Simulation summary

We ran r2SCAN+rVV10 on AgInSnSe₄ (I4̄) and found that its B_0 is 33 GPa. When Sn₃Te₂Se (Pnma) is calculated with r2SCAN+rVV10, the B_0 is 26 GPa. We ran r2SCAN meta-GGA on AgIn(SeO4)2 (C2/m) and found that its B_0 is 40 GPa. We ran DFT (PBEsol) on Tm₂CoIn₈ (P4/mmm) and found that its B_0 is 73 GPa. We ran r2SCAN meta-GGA on BaRuGe (P4/nmm) and found that its B_0 is 21 GPa. We ran r2SCAN+rVV10 on CaLa₂Sb₂ (I4/mmm) and found that its B_0 is 40 GPa. When Sr₂PdAl₂ (C2/c) is calculated with r2SCAN meta-GGA, the B_0 is 42 GPa. When SmAu₂Si₂ (I4/mmm) is calculated with r2SCAN meta-GGA, the B_0 is 125 GPa. When Hf₂Sn (P6₃/mmc) is calculated with r2SCAN+rVV10, the B_0 is 124 GPa. When Sc₃PdCu₈ (P3m1) is calculated with r2SCAN meta-GGA, the B_0 is 128 GPa. We ran r2SCAN meta-GGA on Ba₄Nb₁₄O₂₃ (Cmmm) and found that its B_0 is 181 GPa. When CeIr₂Ge₂ (P4/nmm) is calculated with r2SCAN meta-GGA, the B_0 is 159 GPa.